Computed values

added chlorine atom in amorphous Mo₂C, mean of the values at each cell's most stable position by r²SCAN (remark: a most stable site has a host atom moved to another place, and a lower one may have been missed; a learned potential made the glass) => minimum Cl–host separation 2.34 angstrom, CN of Cl 5.7
added chlorine atom in amorphous TiSi, mean of all supercells, at the rate-limiting saddle of the lowest-barrier percolating path by r²SCAN (remark: a learned potential made the glass) => minimum Cl–host separation 2.22 angstrom, CN of Cl 4